{"compound": "zinc-blende CdTe", "space_group": "F-43m", "system": "vacancy of Te, in its lowest form at each charge", "method": "HSE", "remark": "not checked against measurements", "lowest eigenvalue of the elastic dipole tensor in charge state 0 (positive for lattice expansion) [eV]": -9.0, "second-largest principal component of the elastic dipole tensor for charge state 0 (positive if the defect expands the lattice) [eV]": -3.8, "elastic dipole tensor, max. principal value (q = 0, > 0 for expansion) [eV]": -2.6}
{"compound": "pristine p(2×2)-reconstructed Ge(100) with buckled dimers", "system": "surface Ge atom (bonded to 3 Ge, and to C of the adsorbate; 0.7 Å below the adsorbate-free surface's top heavy atom) beside intact adsorbed CO, surface concentration Γ = 0.78 nm⁻²", "method": "r2SCAN+rVV10", "minimum Ge–Ge bond length [Å]": 2.50, "largest bond length d(Ge–Ge) [Å]": 2.60, "Ge–C bond length to the adsorbate [Å]": 1.96}
{"compound": "θ-Al2O3", "space_group": "C2/m", "system": "Hf substitutional on Al neighboring a vacant Al site, charge +1, spin 3/2, on the Al site with 4 O at a mean 1.77 Å and the Al site with 4 O at a mean 1.77 Å, about Cs symmetry, nucleus: Al with 6 O at 1.81 to 2.01 Å, 3.51 Å from the atom with the most spin", "method": "HSE", "remark": "the ground state is unsure; the isotropic part lacks core polarization", "²⁷Al principal hyperfine constant A_ii (smallest in magnitude) [MHz]": -6.43, "²⁷Al principal hyperfine constant A_ii (middle in magnitude) [MHz]": -7.66, "principal ²⁷Al hyperfine coupling of largest magnitude [MHz]": -8.17}
{"compound": "the aqueous cleavage of the Ge-H bond of Ge(SiH3)3-H (a cluster model of SiGe) by NH2O⁻", "system": "3 further explicit waters, etchant at 1 mol/L, associative path", "method": "ωB97M-V/C-PCM//B3LYP-D4", "remark": "this method missed its lab check; the change with temperature is unreliable; ωB97M-V's barriers for Ge and SiGe are far above those from measured etch rates", "lg(k/s⁻¹) per bond from Eyring theory at 80 °C and c(etchant) = 1 mol/L": -7.1}
{"compound": "In-Ga-Zn oxide (amorphous, 5:1:3 metal atomic ratio)", "system": "O atom (bonded to 3 In at 2.05 to 2.21 Å), non-defective cell, melt-quench realization 6", "method": "HSE06 on r2SCAN geometries", "remark": "such values missed their lab check; a learned potential made the glass", "¹⁷O quadrupole coupling constant (C_Q) [MHz]": 6.24}
{"compound": "V_O–H complex near the a-Hf0.5Zr0.5O2/a-SiO2 interface", "system": "1.2 Å deep in a-Hf0.5Zr0.5O2, measured from interface 1", "method": "r²SCAN", "remark": "one site in one model; a nearby site is lower; a lower state of another sort isn't counted; a lower structure may be missing; the passivant doesn't stay bonded at the defect; includes a wider rearrangement of the stack; not checked against measurements", "H binding energy relative to interstitial H 4.5 Å into a-Hf0.5Zr0.5O2, positive if bound, E_F at the VBM of a-Hf0.5Zr0.5O2 [eV]": 0.05, "binding energy (positive if bound) relative to interstitial H 4.5 Å into the amorphous Hf0.5Zr0.5O2, Fermi level at mid-gap of amorphous Hf0.5Zr0.5O2 [eV]": 0.05}
{"compound": "GaP (F-43m) with S on 3.12% of the P sites (7.7×10²⁰ cm⁻³)", "system": "periodic array of neutral dopants, at the undoped r2SCAN lattice, no spin-orbit coupling", "method": "TASK on r2SCAN geometries", "remark": "not checked against measurements", "calculated band gap E_g of the undoped host [eV]": 2.371}
{"compound": "diffusion of the Al vacancy along the coincidence interface of Al-terminated θ-CuAl2(001) with N-terminated WC-type TaN(0001)", "system": "surface cell ratio 3:15, misorientation 15°, ε1 = 0.1% and ε2 = -3.7% in TaN", "method": "r²SCAN", "remark": "this method missed its lab check; an idealized interface", "segregation energy referenced to the identical defect in bulk CuAl2 (negative values favor segregation) [eV]": -1.04}
{"compound": "bixbyite (Ia-3) In2O3 with a hydroxylated (111) face carrying bridging OH at an areal density of 3.4 nm⁻²", "system": "N atom (in C4H13N2Si; bonded to 2 C and Si) of the adsorbed product of the step O-H* + SiH(NMe2)3 → O-SiH(NMe2)2* + HNMe2, surface concentration Γ = 0.56 nm⁻²", "method": "PBEsol ΔSCF on r2SCAN+rVV10 geometries", "remark": "its lab check passed, but had no case like this; the product may have lower forms", "N 1s binding energy (referenced to the vacuum level of the adsorbate-free surface, calibrated to one measured line) [eV]": 403.30}
{"compound": "MgZnO2", "space_group": "Pmc21", "system": "Re substitutional on Zn, ordered alloy", "method": "DD-RSH-CAM", "remark": "spin-orbit coupling matters here, and is left out; less sure for a partly filled d or f shell; a charge may not be stable; the host's gap may be too wide", "charge-state transition level (+/2+) referenced to the VBM [eV]": 4.54, "charge-state transition level (+/2+) under the CBM [eV]": 1.19, "charge-state transition level (0/+) referenced to the VBM [eV]": 4.75, "charge-state transition level (0/+) under the CBM [eV]": 0.99, "charge-state transition level (-/0) referenced to the VBM [eV]": 5.63, "charge-state transition level (-/0) under the CBM [eV]": 0.10}
{"compound": "gas-phase ion-pair formation e⁻ + MoO2Cl(NMe2) → MoO2Cl⁻ + NMe2⁺ (rearranged) + e⁻", "method": "PBE0-D3(BJ)//ωB97X-D3(BJ)", "remark": "not checked against measurements; a ground state's spin is unsure", "thermochemical threshold E_th(0 K) [eV]": 7.02}
{"compound": "hydrogen ion (H⁺) bonded to O at the 180° ferroelectric domain wall on (110) in tetragonal PbTiO3", "system": "a and b fixed to the SrTiO3 lattice, q = +1, defect site (0.5, 0.5, 0) in the paraelectric reference cell, 91 Å² of wall per defect", "method": "r2SCAN on r2SCAN+rVV10 geometries", "remark": "not checked against measurements", "barrier to domain-wall motion in the defect-free reference, same wall area [eV]": 0.353}